Simulation summary

DFT (r2SCAN) run on K2InBiI6 (space group R3) finished: enthalpy of formation = -1.13 eV per atom
DFT (r2SCAN) run on Ti5Mn4Co (space group P4/mmm) (remark: doubtful: it includes the strain energy of another functional's geometry) finished: enthalpy of formation = -0.13 eV per atom
optB88-vdW run on Sr2PtZn3Ga4 (space group P-4m2) finished: enthalpy of formation = -0.49 eV per atom
DFT (r2SCAN) run on ordered Sc1.5In0.5BN3 (space group Amm2) finished: enthalpy of formation = -0.74 eV per atom
DFT (PBEsol) run on Mo2Cu3 (space group P4/nmm) finished: enthalpy of formation = 0.18 eV per atom
DFT (LDA) run on FePt5 (space group Cmmm), FM ordering (remark: doubtful: it includes the strain energy of another functional's geometry) finished: enthalpy of formation = -0.12 eV per atom
OFR2 run on LaRuZn4 (space group F-43m) finished: enthalpy of formation = -0.19 eV per atom
rVV10 run on VMoS4 (space group C2/m) finished: enthalpy of formation = -0.96 eV per atom
DFT (PBEsol) run on Li2AlH5 (space group P4/mmm) finished: enthalpy of formation = -0.11 eV per atom
rev-vdW-DF2 run on Sc2AsTe (space group P63/mmc) (remark: doubtful: it includes the strain energy of another functional's geometry) finished: enthalpy of formation = -1.39 eV per atom
GAM run on NbCo3Ge2 (space group P4/mmm) (remark: doubtful: it includes the strain energy of another functional's geometry) finished: enthalpy of formation = -0.23 eV per atom
rev-vdW-DF2 run on Zr2BN (space group Cmcm) (remark: doubtful: it includes the strain energy of another functional's geometry) finished: enthalpy of formation = -1.42 eV per atom
OFR2 run on Ba3Al2Ge2 (space group Immm) finished: enthalpy of formation = -0.57 eV per atom
MACE-MPA-0 (machine-learned potential) run on Sc3HfN4 (space group Cmmm) finished: enthalpy of formation = -2.01 eV per atom
TPSS run on CaCd (space group Fd-3m) (remark: doubtful: it includes the strain energy of another functional's geometry) finished: enthalpy of formation = -0.21 eV per atom
DFT (r2SCAN) run on GeTi4S7Se3 (space group P3m1) (remark: doubtful: it includes the strain energy of another functional's geometry) finished: enthalpy of formation = -1.20 eV per atom
SevenNet-0 (machine-learned potential) run on tetragonal perovskite SRO (space group I4/mcm) finished: enthalpy of formation = -1.80 eV per atom
DFT (PBEsol) run on In4B2P5Sb (space group P3m1) finished: enthalpy of formation = 0.19 eV per atom
DFT (PBEsol) run on FeCo4Ga3 (space group R-3m) finished: enthalpy of formation = -0.28 eV per atom
rSCAN run on Tl2HfCl4Br2 (space group C2/m) (remark: doubtful: it includes the strain energy of another functional's geometry) finished: enthalpy of formation = -1.68 eV per atom
MACE-MPA-0 (machine-learned potential) run on ScAu2Sn (space group R-3m) finished: enthalpy of formation = -0.57 eV per atom
SOGGA run on C15 PuRh2 finished: enthalpy of formation = -0.56 eV per atom [expt.: formation enthalpy -180 kJ/mol, or -0.62 eV/atom (298 K, Knudsen effusion mass spectrometry)]
PET-OMat-S (machine-learned potential) run on LaPtNiIn2 (space group P4/nmm) finished: enthalpy of formation = -0.56 eV per atom
vdW-DF-cx run on Pb3GeSe4 (space group I4/mmm) (remark: doubtful: it includes the strain energy of another functional's geometry) finished: enthalpy of formation = -0.51 eV per atom
DFT (r2SCAN) run on TiRhAuSn (space group F-43m) finished: enthalpy of formation = -0.39 eV per atom
MACE-MPA-0 (machine-learned potential) run on VFeCoGa (space group P4222) finished: enthalpy of formation = -0.30 eV per atom
DFT (PBEsol) run on Mn2TiS4 (space group Cm) finished: enthalpy of formation = -0.97 eV per atom
DFT (r2SCAN) run on CsZnAs3O6 (space group R3) finished: enthalpy of formation = -1.45 eV per atom
DFT (r2SCAN) run on C7H10Se5 (space group P1) (remark: doubtful: it includes the strain energy of another functional's geometry) finished: enthalpy of formation = 0.07 eV per atom
PET-OMat-S (machine-learned potential) run on delta-Al3Ni2 (space group P-3m1) finished: enthalpy of formation = -0.61 eV per atom [expt.: formation enthalpy -67.5 kcal/mol (298 K)]
PET-OMAD-S (machine-learned potential) run on Mg2AgAlTe4 (space group I-42m) finished: enthalpy of formation = -0.55 eV per atom
DFT (PBEsol) run on MnPd2Ga (space group Fm-3m) finished: enthalpy of formation = -0.43 eV per atom [expt.: formation enthalpy -218 kJ/mol, or -0.565 eV/atom (L21)]